First-principles data

CCSD(T)-corrected RPA+rSE//r2SCAN+rVV10 run on AlMe3 adsorbed on Si(100)-(2×1), with one NH2 and one H on each dimer, and every NH2 on the same side of the row, coverage 0.85 per nm², intact (remark: not checked against measurements; counts from the monomer, though the vapour can be largely dimers) finished: adsorption energy (negative if bound) = -1.32 eV
r2SCAN+rVV10 run on N2H4 adsorbed on α-cristobalite SiO2(101) with 4.9 × 10¹⁴ single silanols per cm², adsorbed without dissociation, 0.61/nm² (remark: this method missed its lab check) finished: adsorption energy (negative if bound) = -0.93 eV
RPA+rSE@PBEsol//r2SCAN+rVV10 run on EtSH adsorbed on bare monoclinic HfO2(001), adsorbed without dissociation, 0.95/nm² (remark: not checked against measurements; the surface is metastable, as it has a lower form; at best metastable, as a reacted form is lower in r2SCAN+rVV10) finished: adsorption energy (negative if bound) = -1.28 eV
rev-vdW-DF2 run on GaEt3 adsorbed on Ir(111), with a quarter layer of O in fcc hollows (2×2), adsorbed without dissociation, 0.98/nm² (remark: not checked against measurements; at best metastable, as a reacted form is lower in r2SCAN+rVV10) finished: adsorption energy (negative if bound) = -1.50 eV
RPBE-D3//r2SCAN+rVV10 run on SiMe3F adsorbed on bare α-Al2O3(0001), coverage 0.73 per nm², intact (remark: not checked against measurements; at best metastable, as a reacted form is lower in r2SCAN+rVV10) finished: adsorption energy (negative if bound) = -1.23 eV
RPBE-D3//r2SCAN+rVV10 run on RuCp2 adsorbed on Ge(100)-(2×1), with one Cl on each dimer atom, adsorbed without dissociation, 0.78/nm² (remark: not checked against measurements; the gap nearly closes, so it's sensitive to the cell and method) finished: adsorption energy (negative if bound) = -0.51 eV
rev-vdW-DF2 run on CO2 on Mo(110) with 10.7 preadsorbed O atoms per nm², 1.12 nm² surface supercell (remark: this method missed its lab check on clean surfaces; the layer has a lower arrangement that the search missed) finished: adsorption energy E_ads (negative = bound) = -0.36 eV, shift in adsorption energy vs. the clean surface (positive if weaker) = 1.19 eV
r2SCAN+rVV10 run on PH3 adsorbed on Ru(0001), with a quarter layer of O in hcp hollows (2×2), coverage 0.99 per nm², intact (remark: not checked against measurements; at best metastable, as a reacted form is lower in r2SCAN+rVV10) finished: adsorption energy (negative if bound) = -2.02 eV